{"formula": "Cd3HgTe4", "sg": "R3m", "case": "at 0.5 GPa", "xc": "PET-MAD-S 1.6 (machine-learned potential)", "remark": "without LO-TO splitting", "highest optical phonon frequency at Γ [cm^-1]": 158}
{"formula": "Ge2SiSn2", "sg": "R3m", "case": "at 2 GPa", "xc": "PBEsol", "remark": "without LO-TO splitting", "highest optical phonon frequency at Γ [cm^-1]": 367}
{"formula": "C2HfNbTa", "sg": "Imm2", "case": "-2% biaxial strain in the (001) plane", "xc": "MACE-MPA-0 (machine-learned potential)", "remark": "without LO-TO splitting", "highest optical phonon frequency at Γ [cm^-1]": 654}
{"formula": "CdSiPBi", "sg": "I212121", "case": "+2.4% uniaxial strain along [010]", "xc": "BEEF-vdW", "remark": "without LO-TO splitting", "highest optical phonon frequency at Γ [cm^-1]": 395}
{"formula": "BaCo2Ge2", "sg": "I4/mmm", "xc": "BLYP", "remark": "without LO-TO splitting", "highest optical phonon frequency at Γ [cm^-1]": 254}
{"formula": "HgSTe4Zn4", "sg": "I-4", "xc": "HSE06", "remark": "without LO-TO splitting", "highest optical phonon frequency at Γ [cm^-1]": 274}
{"formula": "Pb3HgSTe3", "sg": "Amm2", "xc": "r2SCAN", "remark": "without LO-TO splitting", "highest optical phonon frequency at Γ [cm^-1]": 198}
{"formula": "Al3FeTaZr", "sg": "R3m", "xc": "EAM (force field)", "remark": "doubtful: it relaxed to a cell whose proportions differ from the given one's by over 8%; without LO-TO splitting", "highest optical phonon frequency at Γ [cm^-1]": 441}
{"formula": "Br6GeRbSb", "sg": "P312", "xc": "SevenNet-l3i5 (machine-learned potential)", "remark": "without LO-TO splitting", "highest optical phonon frequency at Γ [cm^-1]": 175}
{"formula": "KHTe", "sg": "P21/m", "xc": "PBEsol", "remark": "without LO-TO splitting", "highest optical phonon frequency at Γ [cm^-1]": 1975}
{"formula": "B20 RuGe", "sg": "P213", "case": "-2% uniaxial strain along [001]", "xc": "PBEsol", "remark": "without LO-TO splitting", "highest optical phonon frequency at Γ [cm^-1]": 302}
{"formula": "Br6HgLaRb", "sg": "P312", "case": "at 1 GPa", "xc": "PBEsol", "remark": "without LO-TO splitting", "highest optical phonon frequency at Γ [cm^-1]": 171}
{"formula": "NiO3Si", "sg": "R-3", "case": "-2.25% uniaxial strain along [0001]", "xc": "MACE-MPA-0 (machine-learned potential)", "remark": "without LO-TO splitting", "highest optical phonon frequency at Γ [cm^-1]": 782}
{"formula": "Ta4WMoPt2", "sg": "Amm2", "xc": "PET-OMAD-S (machine-learned potential)", "remark": "without LO-TO splitting", "highest optical phonon frequency at Γ [cm^-1]": 223}
{"formula": "Cs3NbSeTe3", "sg": "R3m", "xc": "r2SCAN", "remark": "without LO-TO splitting", "highest optical phonon frequency at Γ [cm^-1]": 318}
{"formula": "CdCuPd2", "sg": "Fm-3m", "xc": "MACE-MPA-0 (machine-learned potential)", "remark": "without LO-TO splitting", "highest optical phonon frequency at Γ [cm^-1]": 173}
{"formula": "CLaN2O2Y", "sg": "P3m1", "case": "at 20 GPa", "xc": "vdW-DF-cx", "remark": "without LO-TO splitting", "highest optical phonon frequency at Γ [cm^-1]": 2208}
{"formula": "HgPbS2", "sg": "P-4m2", "xc": "HSE06", "remark": "without LO-TO splitting", "highest optical phonon frequency at Γ [cm^-1]": 256}
{"formula": "CPbSi6", "sg": "P3m1", "xc": "r2SCAN", "remark": "without LO-TO splitting", "highest optical phonon frequency at Γ [cm^-1]": 616}
{"formula": "AgMoPt", "sg": "I4mm", "xc": "PBEsol", "remark": "without LO-TO splitting", "highest optical phonon frequency at Γ [cm^-1]": 225}
{"formula": "Al2N5Sc2Y", "sg": "R3m", "case": "-1.5% biaxial strain in the (0001) plane", "xc": "HISS", "remark": "without LO-TO splitting", "highest optical phonon frequency at Γ [cm^-1]": 790}
{"formula": "chalcopyrite As2CdSi", "sg": "I-42d", "case": "+1% biaxial strain in the (100) plane", "xc": "HSE06", "remark": "without LO-TO splitting", "highest optical phonon frequency at Γ [cm^-1]": 390}
{"formula": "Ba2LaO6Ru", "sg": "R-3", "case": "-2% uniaxial strain along [11-20]", "xc": "HSE06", "remark": "not the ground state; without LO-TO splitting", "highest optical phonon frequency at Γ [cm^-1]": 761}
{"formula": "KAg2PSe4", "sg": "I-42m", "case": "on the lattice of KAg2PS4", "xc": "PBEsol", "remark": "without LO-TO splitting", "highest optical phonon frequency at Γ [cm^-1]": 455}
{"formula": "Cl4Zr", "sg": "I-42m", "case": "at 8 GPa", "xc": "rVV10", "remark": "without LO-TO splitting", "highest optical phonon frequency at Γ [cm^-1]": 429}
{"formula": "cooperite (PtS)", "xc": "PBEsol", "remark": "without LO-TO splitting", "highest optical phonon frequency at Γ [cm^-1]": 477}
{"formula": "Cl3Li7O2", "sg": "I4/mmm", "xc": "PBEsol", "remark": "without LO-TO splitting", "highest optical phonon frequency at Γ [cm^-1]": 594}
{"formula": "F2KMg2NaO10Si4", "sg": "C2/m", "case": "-3% uniaxial strain along [100]", "xc": "PBEsol", "remark": "without LO-TO splitting", "highest optical phonon frequency at Γ [cm^-1]": 1125}
{"formula": "AlBGa2P4", "sg": "R3m", "case": "-1.5% biaxial strain in the (11-20) plane", "xc": "r2SCAN", "remark": "without LO-TO splitting", "highest optical phonon frequency at Γ [cm^-1]": 745}
{"formula": "rock-salt BaTe", "sg": "Fm-3m", "case": "+0.75% biaxial strain in the (001) plane", "xc": "r2SCAN", "remark": "without LO-TO splitting", "highest optical phonon frequency at Γ [cm^-1]": 96}
{"formula": "Al2InP3", "sg": "Imm2", "case": "at 1 GPa", "xc": "PBEsol", "remark": "without LO-TO splitting", "highest optical phonon frequency at Γ [cm^-1]": 446}
{"formula": "MoPd4", "sg": "I4/m", "case": "+3% biaxial strain in the (001) plane, other dimensions held", "xc": "SevenNet-l3i5 (machine-learned potential)", "remark": "without LO-TO splitting", "highest optical phonon frequency at Γ [cm^-1]": 168}